r2SCAN predicts that Ir₆CrMnSi₈ [R3, No. 146] (remark: doubtful: it includes the strain energy of another functional's geometry) has an energy of mixing from CrIr3Si4 and MnIr3Si4 in the R3 structure of 0.616 meV/atom.